Calculated properties

Q: What does r2SCAN+rVV10 give for GaSbP2 (P-4m2) (at 1.5 GPa)?
A: The total density of states (TDOS) at E_F is 0.449 states/eV per atom and the mean Fermi speed is 5.774 10⁵ m/s.

Task: estimate the PW91 result for intermetallic Fe2Co3Ni3 (Pmmm).
Answer: total density of states (TDOS) at E_F 0.816 states/eV per atom, spin polarisation in the vicinity of the Fermi level -64.64 % and maximum spin magnetic moment on a single atom 2.697 μB

Q: What does DFT (PBEsol) give for Mn2FePd (P4/mmm)?
A: The total density of states (TDOS) at E_F is 0.723 states/eV per atom, the mean Fermi speed is 2.724 10⁵ m/s, the spin polarisation in the vicinity of the Fermi level is 53.18 % and the maximum spin magnetic moment on a single atom is 3.030 μB.

Task: estimate the rev-vdW-DF2 result for NbWS2Se2 (P-6m2).
Answer: total density of states (TDOS) at E_F 0.501 states/eV per atom

Q: What does MS2 give for ordered Si0.5Sn0.5 (Cm)?
A: The total density of states (TDOS) at E_F is 0.410 states/eV per atom.

Q: What does LDA (VWN) give for tantalum molybdenum sulfide (TaMoS4) (P-6m2) (at 0.5 GPa)?
A: The total density of states (TDOS) at E_F is 0.418 states/eV per atom.

Task: estimate the DFT (PBEsol) result for Fe3Se4 (C2/m).
Answer: total density of states (TDOS) at E_F 0.918 states/eV per atom, spin polarisation in the vicinity of the Fermi level -22.68 % and maximum spin magnetic moment on a single atom 1.142 μB
Experiment gives it an ordered moment of 2.27 μB (monoclinic, pseudo NiAs type, powder, for Fe, 4.2 K, Fe(2) site, 4(i), neutron diffraction).

Task: estimate the DFT (PBE) result for NiSi (Pmmn).
Answer: total density of states (TDOS) at E_F 0.267 states/eV per atom and mean Fermi speed 5.749 10⁵ m/s

Task: estimate the DFT (PBEsol) result for ordered Hf0.6Zr0.4N (C2/m) (-2.4% uniaxial strain along [001], other dimensions held).
Answer: total density of states (TDOS) at E_F 0.295 states/eV per atom

Q: What does rVV10 give for 1T-rhodium ditelluride?
A: The total density of states (TDOS) at E_F is 0.624 states/eV per atom and the mean Fermi speed is 5.611 10⁵ m/s.

Q: What does rSCAN give for ScAg4 (I4/m)?
A: The total density of states (TDOS) at E_F is 0.346 states/eV per atom.

Task: estimate the DFT (PBEsol) result for niobium chromium nitride (Nb3CrN4) (Imm2) (at 6 GPa).
Answer: total density of states (TDOS) at E_F 0.361 states/eV per atom

Q: What does SCAN give for antiperovskite Fe3NiN (at 1.5 GPa)?
A: The total density of states (TDOS) at E_F is 0.692 states/eV per atom, the spin polarisation in the vicinity of the Fermi level is -71.86 % and the maximum spin magnetic moment on a single atom is 2.653 μB.

Task: estimate the DFT (PBEsol) result for lanthanum titanium aluminum selenide (La2TiAlSe6) (P4/mmm).
Answer: total density of states (TDOS) at E_F 0.506 states/eV per atom

Q: What does DFT-LDA give for titanium tantalum germanide (TiTaGe2) (Amm2)?
A: The total density of states (TDOS) at E_F is 0.456 states/eV per atom and the mean Fermi speed is 5.918 10⁵ m/s.

Q: What does LAK give for intermetallic CdIn (P-6m2)?
A: The total density of states (TDOS) at E_F is 0.424 states/eV per atom and the mean Fermi speed is 13.63 10⁵ m/s.

Task: estimate the DFT-LDA result for ReWS2Se2 (P-6m2) (+2% uniaxial strain along [1-100], other dimensions held).
Answer: total density of states (TDOS) at E_F 0.440 states/eV per atom

Task: estimate the DFT (PBEsol) result for Ba2CuS3 (P-6).
Answer: total density of states (TDOS) at E_F 1.572 states/eV per atom

Task: estimate the optB88-vdW result for AuSbS2 (C2/m).
Answer: total density of states (TDOS) at E_F 0.224 states/eV per atom and mean Fermi speed 7.809 10⁵ m/s

Q: What does DFT-LDA give for manganese cadmium oxide (MnCd3O4) (Pm-3m) (remark: not the ground state)?
A: The total density of states (TDOS) at E_F is 0.120 states/eV per atom, the spin polarisation in the vicinity of the Fermi level is 84.20 % and the maximum spin magnetic moment on a single atom is 4.311 μB.

Task: estimate the DFT-LDA result for Pb2TiVS6 (Pmm2) (-0.8% biaxial strain in the (001) plane).
Answer: total density of states (TDOS) at E_F 0.342 states/eV per atom, spin polarisation in the vicinity of the Fermi level 75.19 %, maximum spin magnetic moment on a single atom 0.684 μB, E_strain 0.348 meV/atom and mean in-plane stress σ_∥ (positive = tensile) -0.265 GPa

Task: estimate the DFT (PBEsol) result for fcc copper.
Answer: total density of states (TDOS) at E_F 0.298 states/eV per atom and mean Fermi speed 10.88 10⁵ m/s

Task: estimate the DFT (PBEsol) result for Zr5CN4 (I4/m).
Answer: total density of states (TDOS) at E_F 0.268 states/eV per atom

Q: What does DFT (r2SCAN) give for intermetallic SrZrFe4 (F-43m) (at 4 GPa)?
A: The total density of states (TDOS) at E_F is 0.886 states/eV per atom, the spin polarisation in the vicinity of the Fermi level is -70.95 % and the maximum spin magnetic moment on a single atom is 2.487 μB.